DFT results

With r²SCAN, we obtain for the (0001) surface of zirconium iron germanide (ZrFe6Ge4) [R-3m] (Ge termination above 3 Fe) a surface formation energy of 1.57 J/m^2.
Calculations on the (010) surface of HgZn3Te4 [Pmn21] (ending in Zn2Te2 over Te) with r2SCAN+rVV10 yield a surface formation energy of 0.37 J/m^2.
With r²SCAN, we obtain for the (103) surface of SrFe2As2 (strontium iron arsenide) [I4/mmm] (Fe termination above As) a surface formation energy of 0.71 J/m^2.
Calculations on the (210) surface of AgBF4 (silver fluoborate) [Pnma] (F termination above F, F and AgBF) with r²SCAN yield a surface formation energy of 0.20 J/m^2.
With r²SCAN, we obtain for ZnSnAsP(011) surface [I2_12_12_1] (a half layer of As termination above Zn) a surface formation energy of 0.88 J/m^2.
Calculations on Sr3Ge2B6O16(011) surface [P-1] (O termination above SrO) with r²SCAN yield a surface formation energy of 0.71 J/m^2.
Calculations on the (100) surface of strontium platinum silicide (SrPtSi) [P2_13] (Pt termination above Sr) with r²SCAN yield a surface formation energy of 1.26 J/m^2.
Calculations on the (010) surface of Rb2S3 (dirubidium trisulfide) [Cmc2_1] (S termination above 2 S) with r2SCAN+rVV10 yield a surface formation energy of 0.39 J/m^2.
With r²SCAN, we obtain for the (010) surface of HfGe2 (hafnium digermanide) [Cmcm] (Ge termination above Hf) a surface formation energy of 1.30 J/m^2.
With r²SCAN, we obtain for the (11-20) surface of MgZrO3 (magnesium zirconium trioxide) [R3c] (O termination above 2 O) a surface formation energy of 1.70 J/m^2.
With r²SCAN, we obtain for the (101) surface of Ti-V-In compound Ti2VIn [P4/mmm] (a half layer of V termination above Ti) a surface formation energy of 1.87 J/m^2.
Calculations on yttrium ruthenate pyrochlore(110) surface (a half layer of YRu termination above 2 O) with r²SCAN yield a surface formation energy of 1.65 J/m^2.
Calculations on the (10-10) surface of YPt2Sn [P63/mmc] (ending in half a plane of Sn over YPt2) with r²SCAN yield a surface formation energy of 1.45 J/m^2.
With r2SCAN+U, we obtain for the (100) surface of Cs3Co(NO2)6 (caesium cobaltinitrite) [Fm-3] (a half layer of Cs termination above 2 O) a surface formation energy of 0.22 J/m^2.
Calculations on the (001) surface of zirconium copper silicide (ZrCuSi) [Pnma] (Cu termination above Si) with r²SCAN yield a surface formation energy of 2.07 J/m^2.
With r2SCAN+U, we obtain for the (100) surface of Y2MnO4(AsO4) [I-4m2] (ending in 2 O over Y2MnO4As) a surface formation energy of 0.65 J/m^2.
Calculations on the (100) surface of CsCl-type RuSi [Pm-3m] (ending in half a plane of Si over Ru) with r²SCAN yield a surface formation energy of 1.89 J/m^2.
Calculations on the (010) surface of Ca4Ni2Zn3 [C2/m] (ending in Ca4Ni2Zn3 over Ca4Ni2Zn3) with r²SCAN yield a surface formation energy of 0.97 J/m^2.
With r²SCAN, we obtain for B2 cobalt monoaluminide(100) surface [Pm-3m] (a half layer of Al termination above Co) a surface formation energy of 3.06 J/m^2.
Calculations on the (210) surface of tantalum iron phosphide (TaFeP) [Pnma] (P termination above Ta) with r²SCAN yield a surface formation energy of 2.41 J/m^2.
Calculations on the (001) surface of rhodium tin sulfide (RhSnS) [P2_1/c] (Sn termination above RhS) with r²SCAN yield a surface formation energy of 0.93 J/m^2.
With r2SCAN+rVV10, we obtain for Sc5SbTe5(010) surface [C2/m] (Sc5SbTe5 termination above Sc5SbTe5) a surface formation energy of 0.50 J/m^2.
Calculations on the (001) surface of thenardite (Na2SO4) [Fddd] (ending in 2 O over Na2S) with r²SCAN yield a surface formation energy of 0.39 J/m^2.
With r2SCAN+U, we obtain for the (01-12) surface of nickel ruthenium fluoride (NiRuF6) [R-3] (a half layer of F termination above 2 F, NiRu, 2 F, 2 F and 2 F) a surface formation energy of 0.37 J/m^2.